Computed values

DFT (r2SCAN) run on La2NiRu (Amm2) finished: La 5d PDOS at E_F (states/eV/La atom) = 0.27, La 4f PDOS at E_F (states/eV/La atom) = 0.033, Ni 3d PDOS at E_F (states/eV/Ni atom) = 0.28, Ru 4d PDOS at E_F (states/eV/Ru atom) = 0.47
r²SCAN+U run on SrMn2O6 (P-31m) finished: Sr 4d PDOS at E_F (states/eV/Sr atom) = 0.043, Mn 3d PDOS at E_F (states/eV/Mn atom) = 0.41, O 2p PDOS at E_F (states/eV/O atom) = 0.49
DFT (r2SCAN) run on ZrNbIn2 (P4/mmm) finished: Zr 4d PDOS at E_F (states/eV/Zr atom) = 0.57, Nb 4d PDOS at E_F (states/eV/Nb atom) = 0.85, In 5s PDOS at E_F (states/eV/In atom) = 0.009, In 5p PDOS at E_F (states/eV/In atom) = 0.11
DFT (r2SCAN) run on Sc3TiRu4 (P4/mmm) finished: Sc 3d PDOS at E_F (states/eV/Sc atom) = 0.38, Ti 3d PDOS at E_F (states/eV/Ti atom) = 0.47, Ru 4d PDOS at E_F (states/eV/Ru atom) = 0.51